Computed values

Y4SnPTe2 [Cmmm] (P2/m order with 62% unlike pairs) was studied in HSE06, where its electronic density of states near the Fermi level (within about 0.4 eV) equals 0.292 states/eV per atom.
Mn3Si4 [I4/mmm] (no spin) was studied in MS-B86bl, where its electronic density of states near the Fermi level (within about 0.4 eV) equals 0.636 states/eV per atom.
Si6C5Sn [P3m1] (at 1 GPa) was studied in r2SCAN+rVV10, where its electronic density of states near the Fermi level (within about 0.4 eV) equals 0.223 states/eV per atom.
Within rSCAN, IrAl2BiO8 [Cmmm] is found to have an electronic density of states near the Fermi level (within about 0.4 eV) of 0.121 states/eV per atom, a spin polarisation near the Fermi level of 0.02 % and a largest atomic spin magnetic moment of 1.070 Bohr magnetons.